PBE0-D3(BJ)//ωB97X-D3(BJ) gives the PH₃⁺ + Ni(CO)₃ + 2e⁻ fragmentation channel of gas-phase Ni(CO)₃(PH₃) under electron impact (remark: not checked against measurements) a thermodynamic threshold (T = 0 K) of 10.70 eV.

PBEsol on r2SCAN geometries predicts that a neutral monovacancy (Vac_Hf) in Hf (P6₃/mmc, #194) (remark: not checked against measurements) has an E_form of 2.35 eV.